Computed values

According to r2SCAN, Li₂CoGeO₄ (space group P2/m, #10) (remark: doubtful: it includes the strain energy of another functional's geometry) has a formation enthalpy of -1.89 eV/atom. According to r2SCAN, InGaP2 (space group P3m1) (P3m1 order with 38% unlike pairs) (remark: doubtful: it includes the strain energy of another functional's geometry) has a formation enthalpy of -0.39 eV/atom. At the MACE-MPA-0 (machine-learned potential) level, WVS4 (space group P-3m1) (remark: doubtful: it includes the strain energy of another functional's geometry) shows a formation enthalpy of -0.81 eV/atom. According to r2SCAN, lead zirconium sulfide (Pb₃Zr₂S₇) (space group I4/mmm, #139) (remark: doubtful: it includes the strain energy of another functional's geometry) has a formation enthalpy of -1.05 eV/atom.